1. interfacial Al in the Rh(111)/N-TiN(111) coincidence interface (N-terminated TiN), 1.00 nm² of interface per solute atom, surface cell ratio 16:13, relative rotation 13.9°, residual TiN strain -0.4% / -0.4%: r2SCAN (remark: this method missed its lab check; an idealized interface, with no sites tried inside the TiN; the host has moments that may be an artifact) change in ideal work of separation per segregant atom, Rice-Wang thermodynamic model, segregant on the TiN fracture surface (negative if embrittling) 0.27 eV, change in interfacial work of separation ΔW_sep per area, solute on the TiN side after fracture 0.04 J/m2
2. C at the Σ3 (112)[1-10] symmetric tilt grain boundary in bcc Mo, one solute atom per 0.73 nm²: PBEsol (remark: only its sign in r2SCAN was checked against measurements) Rice-Wang change in cleavage work per impurity atom (negative when embrittling), impurity at its minimum-energy site on either cleaved surface -0.19 eV
3. Ru at the coincidence boundary between Cu (001) and TiN (001), 0.83 nm² of interface per solute atom, surface cell ratio 13:9, relative rotation 33.7°, residual TiN strain 1.5% / 1.5%: PBEsol (remark: the same calculation in r2SCAN missed its lab check; an idealized interface, with no sites tried inside the TiN) change in ideal work of separation per segregant atom, Rice-Wang thermodynamic model, segregant on the TiN fracture surface (negative if embrittling) 3.12 eV
4. Zn at the (11-22)[1-100] symmetric tilt grain boundary in hcp Ru, one solute atom per 0.95 nm²: PBEsol (remark: only its sign in r2SCAN was checked against measurements) Rice-Wang change in cleavage work per impurity atom (negative when embrittling), impurity at its minimum-energy site on either cleaved surface -1.32 eV
5. Ni substituting for Al at the Σ5 (210)[001] symmetric tilt grain boundary in L12 Al3Sc, one solute atom per 1.12 nm²: RPBE (remark: not checked against measurements) change in Griffith work of interfacial separation per solute atom (Rice-Wang, negative if embrittling), solute kept at the site where cleavage finds it 1.11 eV
6. Ti at the Cu Σ3 (112)[1-10] symmetric tilt GB (fcc), Γ = 1/0.63 atoms/nm²: RPBE (remark: only its sign in r2SCAN was checked against measurements) Rice-Wang change in cleavage work per impurity atom (negative when embrittling), impurity at its minimum-energy site on either cleaved surface 0.05 eV
7. chlorine on Al sites in the RuAl(110) / N-terminated TiN(111) coincidence interface, 1.64 nm² of interface per solute atom, surface cell ratio 13:21, relative rotation 11.3°, residual TiN strain 1.7% / -1.2%: PBEsol (remark: the same calculation in r2SCAN missed its lab check; an idealized interface, with no sites tried inside the TiN) change in ideal work of separation per segregant atom, Rice-Wang thermodynamic model, segregant on the RuAl fracture surface (negative if embrittling) -2.06 eV
8. C substituting for Si at the coincidence interface of Si-terminated CoSi2(111) with Ta-terminated WC-type TaN(0001), one solute atom per 0.86 nm², matched at 7:12 surface cells, rotated by 10.9°, TaN strained by -2.2% and -2.2%: RPBE (remark: the same calculation in r2SCAN missed its lab check; an idealized interface, with no sites tried inside the TaN; the conductor would break within itself first) change in ideal work of separation per segregant atom, Rice-Wang thermodynamic model, segregant on the TaN fracture surface (negative if embrittling) 0.25 eV
9. F-segregated Rh(111)/Ti(0001) coincidence interface, solute coverage 1 atom per 1.00 nm², 16:13 coincidence cell, 13.9° rotation, Ti strained 1.6% and 1.6%: PBEsol (remark: the same calculation in r2SCAN missed its lab check; an idealized interface, with no sites tried inside the Ti; a lower structure may exist; the conductor would break within itself first) change in Griffith work of interfacial separation per solute atom (Rice-Wang, negative if embrittling), solute on the rhodium fracture surface 0.69 eV
10. interstitial O at the coincidence interface of tetragonal MoSi2(110) with N-terminated WC-type TaN(0001), one solute atom per 0.71 nm², matched at 4:9 surface cells, rotated by 0.1°, TaN strained by 2.8% and 2.5%: r2SCAN (remark: this method missed its lab check; an idealized interface, with no sites tried inside the TaN; the fracture surfaces are metastable; the host has moments that may be an artifact) change in ideal work of separation per segregant atom, Rice-Wang thermodynamic model, segregant on the TaN fracture surface (negative if embrittling) -0.92 eV, change in interfacial work of separation ΔW_sep per area, solute on the TaN side after fracture -0.21 J/m2
11. P substituting for Co at the Σ9 (221)[1-10] symmetric tilt grain boundary in fluorite CoSi2, one solute atom per 1.27 nm²: RPBE (remark: not checked against measurements) Rice-Wang change in cleavage work per impurity atom (negative when embrittling), impurity at its minimum-energy site on either cleaved surface -1.59 eV
12. Ta substituting for Mo at the (112)[1-10] symmetric tilt grain boundary in C11b MoSi2, one solute atom per 0.82 nm²: RPBE (remark: not checked against measurements) Rice-Wang change in cleavage work per impurity atom (negative when embrittling), impurity at its minimum-energy site on either cleaved surface 0.46 eV
13. P at the Σ5 (310)[001] symmetric tilt grain boundary in fcc Ir, one solute atom per 0.94 nm²: PBEsol (remark: only its sign in r2SCAN was checked against measurements) Rice-Wang change in cleavage work per impurity atom (negative when embrittling), impurity at its minimum-energy site on either cleaved surface -1.85 eV
14. Ni at the coincidence interface of Cu(111) with N-terminated WC-type TaN(0001), one solute atom per 0.66 nm², matched at 4:3 surface cells, rotated by 30°, TaN strained by -0.6% and -0.6%: r2SCAN (remark: this method missed its lab check; an idealized interface, with no sites tried inside the TaN; the fracture surfaces are metastable) change in ideal work of separation per segregant atom, Rice-Wang thermodynamic model, segregant on the TaN fracture surface (negative if embrittling) 0.15 eV, change in interfacial work of separation ΔW_sep per area, solute on the TaN side after fracture 0.04 J/m2
15. sulfur at the Σ5 (310)[001] symmetric tilt grain boundary in fcc silver, Γ = 1/1.07 atoms/nm²: r2SCAN (remark: only its sign was checked against measurements) change in Griffith work of interfacial separation per solute atom (Rice-Wang, negative if embrittling), solute kept at the site where cleavage finds it -0.85 eV, change in ideal work of separation per area, solute remaining where cleavage leaves it -0.13 J/m2
16. S-segregated Ir(111)/Ti(0001) coincidence interface, solute coverage 1 atom per 1.02 nm², 16:13 coincidence cell, 13.9° rotation, Ti strained 2.7% and 2.7%: PBEsol (remark: the same calculation in r2SCAN missed its lab check; an idealized interface, with no sites tried inside the Ti; the interface's composition is only metastable; a lower structure may exist; a lower, rearranged form isn't counted; the conductor would break within itself first) change in Griffith work of interfacial separation per solute atom (Rice-Wang, negative if embrittling), solute on the titanium fracture surface -4.30 eV
17. boron at the coherent Ir(111)//Ru(0001) interphase boundary, solute coverage 1 atom per 0.77 nm², 1:1 coincidence cell, 0° rotation, Ru strained 0.5% and 0.5%: RPBE (remark: the same calculation in r2SCAN missed its lab check; an idealized interface, with no sites tried inside the Ru; the conductor would break within itself first) change in Griffith work of interfacial separation per solute atom (Rice-Wang, negative if embrittling), solute on the iridium fracture surface -0.89 eV
18. substitutional Si on the Al site at the Σ3 (111)[1-10] symmetric tilt grain boundary of CsCl-type NiAl, Γ = 1/0.57 atoms/nm²: RPBE (remark: not checked against measurements) Rice-Wang change in cleavage work per impurity atom (negative when embrittling), impurity at its minimum-energy site on either cleaved surface -0.54 eV
19. S substituting for Ni at the metastable form of the coincidence interface of Si-terminated NiSi2(111) with N-terminated TiN(111), 0.88 nm² of interface per solute atom, surface cell ratio 7:12, relative rotation 10.9°, residual TiN strain -2.8% / -2.8%: PBEsol (remark: the same calculation in r2SCAN missed its lab check; an idealized interface, with no sites tried inside the TiN; the clean interface may be only metastable; the fracture surfaces are metastable; the conductor would break within itself first) change in ideal work of separation per segregant atom, Rice-Wang thermodynamic model, segregant on the NiSi2 fracture surface (negative if embrittling) -1.76 eV
20. Mn-for-Si substitution at the β-Si3N4(0001)/Si-terminated CoSi2(111) CSL interface, 0.49 nm² of interface per solute atom, surface cell ratio 4:1, relative rotation 0°, residual Si3N4 strain -1.2% / -1.2%: PBEsol (remark: the same calculation in r2SCAN missed its lab check; an idealized interface, with no sites tried inside the Si3N4; the fracture surfaces are metastable) change in ideal work of separation per segregant atom, Rice-Wang thermodynamic model, segregant on the CoSi2 fracture surface (negative if embrittling) -0.46 eV
21. Th at the coincidence interface of Ir(111) with two sheets of graphene, solute coverage of one atom per 0.83 nm², surface unit cells matched 13:16, relative rotation 13.9°, -0.5% and -0.5% strain on graphene: rev-vdW-DF2 (remark: the same calculation in r2SCAN missed its lab check; an idealized interface, with no sites tried inside the graphene) Rice-Wang strengthening energy per solute atom (negative if embrittling) with the solute on the graphene fracture surface 8.06 eV
22. interfacial C at coincident Ru(0001)/TaN(0001) (WC type, Ta-terminated), 1.01 nm² of interface per solute atom, surface cell ratio 16:13, relative rotation 13.9°, residual TaN strain 2.2% / 2.2%: PBEsol (remark: the same calculation in r2SCAN missed its lab check; an idealized interface, with no sites tried inside the TaN; the conductor would break within itself first) change in ideal work of separation per segregant atom, Rice-Wang thermodynamic model, segregant on the TaN fracture surface (negative if embrittling) 0.39 eV
23. Mg on the Al site at the (112)[1-10] symmetric tilt grain boundary in θ-CuAl2, Γ = 1/0.83 atoms/nm²: PBEsol (remark: not checked against measurements; the fracture surfaces are metastable) change in Griffith work of interfacial separation per solute atom (Rice-Wang, negative if embrittling), solute kept at the site where cleavage finds it 0.21 eV
24. interstitial O at the coincidence interface of C54 TiSi2(001) with two sheets of graphene, one solute atom per 0.59 nm², matched at 1:4 surface cells, rotated by 0.1°, graphene strained by -2.8% and -3.4%, with a the shortest axis and c the longest: r2SCAN+rVV10 (remark: the same calculation in r2SCAN missed its lab check; an idealized interface, with no sites tried inside the graphene) change in ideal work of separation per segregant atom, Rice-Wang thermodynamic model, segregant on the TiSi2 fracture surface (negative if embrittling) -0.19 eV, change in interfacial work of separation ΔW_sep per area, solute on the TiSi2 side after fracture -0.05 J/m2